DFT results

F-covered amorphous SiO₂ (4.1 F atoms/nm²), ligand transfer F* + Ga(NMe2)3 → NMe2* + GaF(NMe2)2, which hands NMe2 to a top Si atom (originally bonded to 3 O and 1 F), 1.45 nm^2 surface supercell | RPBE//r2SCAN+rVV10 (remark: r2SCAN+rVV10 missed its lab check on barriers; a lower path may exist; one patch of a glass that a learned potential made; other bonds change too; the saddle may be that of another motion; the surface is metastable, as it has a lower form) | effective barrier including desorption, defined as the largest rise from any state to a later state: 1.27 eV